Computed values

A neutral B atom on Ga's site in clean GaN(000-1)-2×2 with Ga adatoms (1.05 nm² cell) was studied in HSE06-D3(BJ)//r2SCAN+rVV10 (remark: r2SCAN+rVV10 missed its lab check), where its segregation energy from the sixth atomic layer to an adatom's place (negative if favourable) equals -0.87 eV, its energy change on moving the atom from the sixth layer to the second layer equals -0.92 eV and its energy change on moving the atom from the sixth to the fourth layer equals -0.27 eV.
Within HSE06-D3(BJ)//r2SCAN+rVV10, a neutral As atom on Ge's site in clean Ge(111)-2×2 with adatoms (1.66 nm² cell) (remark: r2SCAN+rVV10 missed its lab check) is found to have a segregation energy from the sixth atomic layer to an adatom's place (negative if favourable) of -0.38 eV, a segregation energy from the sixth atomic layer to the top atomic layer (a threefold site) (negative if favourable) of -0.98 eV, an energy change on moving the atom from the sixth layer to the second layer of -0.60 eV and a segregation energy from the sixth atomic layer to the third atomic layer, negative if favourable of -0.25 eV.
A neutral C atom on N's site in H-covered GaN(0001) with a 2×2 N-adatom reconstruction (1.05 nm² cell) was studied in r2SCAN+rVV10 (remark: this method missed its lab check; includes a rearrangement of the surface; the polar slab has an unscreened field), where its segregation energy from the sixth atomic layer to an adatom's place (negative if favourable) equals -0.87 eV.
Within RPBE//r2SCAN+rVV10, a neutral O atom on N's site in H-covered GaN(0001) with a 2×2 N-adatom reconstruction (1.05 nm² cell) (remark: r2SCAN+rVV10 missed its lab check; includes a rearrangement of the surface; the polar slab has an unscreened field) is found to have a segregation energy from the sixth atomic layer to an adatom's place (negative if favourable) of -0.28 eV.
A neutral P atom on Si's site in unpassivated Si(111)-2×2 surface with silicon adatoms (1.54 nm² cell) was studied in HSE06-D3(BJ)//r2SCAN+rVV10 (remark: r2SCAN+rVV10 missed its lab check), where its segregation energy from the sixth atomic layer to an adatom's place (negative if favourable) equals -0.17 eV, its segregation energy from the sixth atomic layer to the top atomic layer (a site that bears an adatom) (negative if favourable) equals -0.32 eV, its segregation energy from the sixth atomic layer to the top atomic layer (a threefold site) (negative if favourable) equals -1.15 eV, its energy change on moving the atom from the sixth layer to the second layer equals -0.47 eV and its segregation energy from the sixth atomic layer to the third atomic layer, negative if favourable equals -0.38 eV.
Within RPBE//r2SCAN+rVV10, a neutral Si atom on Ge's site in clean Ge(111)-2×2 with adatoms (1.66 nm² cell) (remark: r2SCAN+rVV10 missed its lab check) is found to have a segregation energy from the sixth atomic layer to an adatom's place (negative if favourable) of 0.45 eV, a segregation energy from the sixth atomic layer to the top atomic layer (a site that bears an adatom) (negative if favourable) of 0.17 eV, a segregation energy from the sixth atomic layer to the top atomic layer (a threefold site) (negative if favourable) of 0.38 eV, an energy change on moving the atom from the sixth layer to the second layer of -0.01 eV and a segregation energy from the sixth atomic layer to the third atomic layer, negative if favourable of -0.01 eV.
A neutral Ga atom on Al's site in 2×2 Al adatom structure of clean AlN(000-1) (1.00 nm² cell) was studied in RPBE//r2SCAN+rVV10 (remark: r2SCAN+rVV10 missed its lab check), where its segregation energy from the sixth atomic layer to an adatom's place (negative if favourable) equals -0.54 eV, its energy change on moving the atom from the sixth layer to the second layer equals -0.14 eV and its energy change on moving the atom from the sixth to the fourth layer equals -0.01 eV.
A neutral Mg atom on Ga's site in 2×2 Ga adatom structure of clean GaN(000-1) (1.05 nm² cell) was studied in rev-vdW-DF2//r2SCAN+rVV10 (remark: r2SCAN+rVV10 missed its lab check; may include the trapping of the dopant's carrier; the polar slab has an unscreened field), where its segregation energy from the sixth atomic layer to an adatom's place (negative if favourable) equals -1.94 eV, its energy change on moving the atom from the sixth layer to the second layer equals -1.18 eV and its energy change on moving the atom from the sixth to the fourth layer equals -0.09 eV.